[SCAN] cubic PbTiO3, started as Pmmm: energy relative to the P4mm phase = 28.48 meV atom⁻¹
[DFT-PBEsol] rhombohedral BaTiO3: energy relative to the P4mm phase = -1.37 meV atom⁻¹